With HSE12, we obtain for the (010) face of As1 Ga4 N1 P2 [Cm] (d_slab = 9.3 Å) a calculated band gap Eg of 2.09 eV. Calculations on Al1 In2 Ir4 Sn3 [P2/m] with HISS yield a calculated band gap Eg of 0.00 eV. With vdW-DF-cx, we obtain for the (11-20) face of Ba1 F6 Ti1 [R-3m] (d_slab = 3.7 Å) a calculated band gap Eg of 4.98 eV. Calculations on Co3 Fe1 N4 [P-43m] with PBEsol+DMFT yield a calculated band gap Eg of 0.00 eV. With HISS, we obtain for O2 Te1 U2 [I4/mmm] (remark: doubtful) a calculated band gap Eg of 0.00 eV. With HSE06 hybrid DFT, we obtain for the (010) face of Cu1 Ge2 P3 [Cc] (d_slab = 5.7 Å) a calculated band gap Eg of 0.00 eV. When bulk Cu1 Ge2 P3 (phase not stated) is measured, the band gap is 0.9 eV (298 K). Calculations on the (10-10) face of As2 Hf6 V1 [P-62m] (d_slab = 12.7 Å) with HISS yield a calculated band gap Eg of 0.00 eV. Calculations on the (010) face of Rh2 Ti1 [Cmmm] (d_slab = 11.8 Å) with HISS+SOC yield a calculated band gap Eg of 0.00 eV. With PBEsol+D3(BJ), we obtain for the (11-20) face of Be2 Mg1 P2 [P-3m1] (d_slab = 12.7 Å) a calculated band gap Eg of 0.74 eV. With HSE06 hybrid DFT, we obtain for the (010) face of Cs2 Sn1 Te4 Zn2 [C2/m] (d_slab = 9.0 Å) a calculated band gap Eg of 1.72 eV. Calculations on Al3 C3 Ga1 [Pm] with HLE16 yield a calculated band gap Eg of 1.52 eV. Calculations on C1 N3 Si1 Ti5 [Imm2] with DFT (PBEsol) yield a calculated band gap Eg of 0.00 eV.